Computed values

formula & case & theory & remark & result \\
\hline
8-formula-unit perovskite SrTiO₃ cell containing 1 La and 1 Na in place of Sr atoms & stress-free C2 cell, most stable ordering found, pseudocubic frame with a ≤ b ≤ c, single-domain state at 0 K, strain held fixed & r2SCAN+rVV10 with PBEsol's Born charges and ε∞ & this method missed its lab check; a very soft mode makes the permittivity uncertain along one axis; functionals disagree over twofold along one direction; functionals disagree on whether it's polar; the cell is polar, so this may be a frozen ferroelectric's response; omits the quantum motion that keeps real SrTiO3 non-polar & average static dielectric constant 830; a-axis static dielectric constant 860; static dielectric constant along b 860; zero-frequency relative permittivity for E ∥ c 780 \\
a free-standing (100) film of 8 cation layers cut from tetragonal (P42/nmc) ZrO2 & indexed on a 3.6 × 3.6 × 5.2 Å cell, with 1 HCl taken up on each face per 37 Å² cell & r2SCAN+rVV10 & not checked against measurements & in-plane cation–anion polar displacement magnitude δ_∥ at the film center 0.023 Å; magnitude of the cation off-centring relative to the anions, perpendicular to the surface, at the centre of the film 0.000 Å \\
amorphous SiO2 & reaction Si-O + HF → Si-F + H-O of one molecule with one Si-O bond, at one 1.62 Å bond picked as typical, with the attacked Si bonded to 4 O, and the leaving O to 2 Si at an angle of 128° to the bond & PBE0-D3(BJ) on r2SCAN+rVV10 geometries & a learned potential made the glass & calculated Γ-point band gap of the cell before the molecule is introduced 8.25 eV; calculated Γ–Γ gap of the periodic cell at the reactant-complex geometry 8.26 eV; calculated Γ-point band gap of the cell at the transition state 8.23 eV; calculated zone-centre energy gap of the cell at the product geometry 8.23 eV \\
the gas-phase dissociative electron attachment e⁻ + H3PO3 → HOPHO⁻ + OH & parent molecule: phosphonic acid & CCSD(T)//ωB97X-D3(BJ) & not checked against measurements & thermochemical threshold at 0 K 3.18 eV \\
c-boron nitride & Sb dopant on a B site, net charge: +1, unpaired electrons: 1 & HSE06 & from a small supercell, whose images affect the defect strongly & Sb–N interatomic distance (3 closest N neighbours) 1.88 Å; stretching force constant between antimony and each of its 3 nearest nitrogen atoms 28.9 eV/Å²; d(Sb–N) for the 4th nearest N atom 1.92 Å; bond-stretching force constant k between Sb and its 4th closest N atom 26.5 eV/Å² \\
silicon (space group Fd-3m) with a substitutional arsenic concentration of 1.5×10²¹ atoms/cm³ (3.12 at.%) & periodic charge-neutral doping, pristine r2SCAN lattice constants, SOC not included & HSE06 on r2SCAN geometries & not checked against measurements & energy shift of the top of the valence band on doping, with the cores of the host atoms lined up -0.099 eV; spectral weight P_Km(k) of the valence band edge state 98 %; As contribution to the valence band maximum 3.1 %; CBM shift upon doping, with host-core alignment -0.146 eV; Bloch character retained by the conduction band edge 94 %; projection of the CBM state onto As 6.9 % \\
zircon-type ZrSiO₄ & N dopant on an O site, charge 0, spin 1/2, about Cs symmetry, nucleus: Zr with 7 O at 2.13 to 2.33 Å and 1 N at 2.28 Å, 2.28 Å from the atom with the most spin & DD-PBE0 on HSE06 geometries & the isotropic part lacks core polarization & b(⁹¹Zr) (axial hf coupling, A∥ = a + 2b) 0.47 MHz \\
Si–Si bond cleavage by HF in water at the (100)-like Si(OH)F-Si edge site of the H-terminated Si10 cage cluster & 3 extra explicit H2O, [etchant] = 1 M, associative pathway & ωB97M-V/SMD//B3LYP-D4 & this method missed its lab check; the change with temperature is unreliable & Δ‡G at 80 °C (greatest increase from the reactants or any preceding local minimum) 60.6 kJ mol⁻¹; lg(k/s⁻¹) per bond from Eyring theory at 80 °C and c(etchant) = 1 mol/L 3.9 \\